At the ωB97M-V/SMD//B3LYP-D4 with no outer waters level, CrF4(H2O)2⁻ (aq) (six-coordinate octahedral, total spin 3/2) shows a lowest Cr–F Wiberg bond index of 0.42, a greatest Wiberg index W(Cr–F) of 0.48 and a WBI for the Cr–O_water bond of 0.24.

At the ωB97M-V/SMD//B3LYP-D4 with no outer waters level, [CrF4]²⁻ in aqueous solution (square planar, quintet) shows a lowest Cr–F Wiberg bond index of 0.33 and a greatest Wiberg index W(Cr–F) of 0.34.